First-principles data

| Crystal | Symmetry | Case | Theory | Result | measured |
|---|---|---|---|---|---|
| trigonal CeAc₂O₄F₂ | P3̄m1 | - | r2SCAN+rVV10 | density ρ 8.00 g/cc; energy above the lowest-energy combination of other phases 53 meV per atom; atomisation energy per atom 6.79 eV atom⁻¹ | - |
| rhombohedral CsTlO₂ | R3̄m | - | DFT-r2SCAN | density ρ 4.95 g/cc | - |
| tetragonal SrMg₂MoN₄ | I4̄2m | gap: HSE06 | the Bethe-Salpeter equation (on r2SCAN's bands, from HSE06's gap) | excitation energy of the lowest bright exciton (using the HSE06 band gap) 2.97 eV | - |
| monoclinic potassamide | P2₁/m | - | vdW-DF3-opt2 | density ρ 1.78 g/cc; energy above the lowest-energy combination of other phases -79 meV per atom | density 1.64 g/cm³ (298 K) |